Within r²SCAN, delafossite SmCuO₂ (remark: 4f moments left out) is found to have a net spin moment of 0.00 μ_B/atom.
NaNi₃O₆ (Cmcm) was studied in r²SCAN+U (remark: the magnetic order is undecided), where its net spin moment equals 0.00 μ_B/atom.
LaNi4Sn2 (P42/mnm) was studied in r²SCAN, where its net spin moment equals 0.00 μ_B/atom.
Within r²SCAN+rVV10, NaGeI3 (R3c) is found to have a net spin moment of 0.00 μ_B/atom.
Within r²SCAN, Mg₄Ni₃Si₄ (Pm) is found to have a net spin moment of 0.00 μ_B/atom.
Within r²SCAN+rVV10, Zr₂Au (I4/mmm) is found to have a net spin moment of 0.00 μ_B/atom.
ordered Cd₀.₆Zn₀.₄S (C2) was studied in r²SCAN+rVV10, where its net spin moment equals 0.00 μ_B/atom.
Within r²SCAN+rVV10, beta-iron(II) selenide (P4/nmm) is found to have a net spin moment of 0.00 μ_B/atom.